With r2SCAN meta-GGA, we obtain for an O atom (bonded to 2 In and 1 Ga; 3.34 Å from the defect) at interstitial H (charge -1; as a hydroxyl; nearest metals Ga at 2.4 Å, Zn at 2.5 Å, Ga at 2.7 Å, In at 2.9 Å and Zn at 3.0 Å) in amorphous InGaZnO4 of low density (5.53 g/cm³) (remark: such values missed their lab check; a learned potential made the glass; metals trap two of the electrons, and in HSE06 such forms are almost never as stable as charge +1; includes a lasting rearrangement of the glass) a quadrupole coupling C_Q of ¹⁷O of 4.57 MHz and a field-gradient asymmetry η of 0.73.